DFT results

1. BaNb4O6 (P4/mmm), Sn substituting for Nb (5-fold site), 1 in 16: r²SCAN density of states within about 0.4 eV of the Fermi level 0.199 states/eV per atom
2. Mg3Y3PtCuZn (P3), neutral Mg vacancy, 27-atom cell: r²SCAN+SOC density of states within about 0.4 eV of the Fermi level 0.739 states/eV per atom